First-principles data

| Crystal | Case | Method | Remark | d$_{TS}$(H–O) of the bond formed in the reaction [angstrom] | d$_{TS}$(Ru–H) of the bond formed in the reaction [angstrom] | H-H separation in the transition state, bond broken in the reaction [angstrom] | Shorter of the two scissile ruthenium–oxygen bond distances at the transition state [angstrom] | Longer of the two scissile Ru–O bond lengths in the TS geometry [angstrom] | Lower limit on the imaginary-mode wavenumber at the TS [cm^-1] |
|---|---|---|---|---|---|---|---|---|---|
| amorphous SiO2 with 4.1 OH per nm², carrying the product of O-H* + Ru(acac)2(CO)2 → O-Ru(acac)(CO)2* + Hacac | reaction Ru(acac)(CO)2* + H2 → RuH(CO)2* + Hacac, 1.45 nm² supercell | r²SCAN+rVV10 | one patch of a glass that a learned potential made; the precursor's own reaction is doubtful; the slab has a lower form | 1.26 | 1.68 | 1.11 | 2.13 | 2.25 | 1135 |